DFT results

crystal & space group & method & maximum magnitude of the atomic-sphere moment μ(Mn) [μ_B] & maximum magnitude of the atomic-sphere moment μ(O) [μ_B] \\
\hline
Sr3Mn4O12 & P-3m1 & HSE06 hybrid DFT & 2.69 & 0.66 \\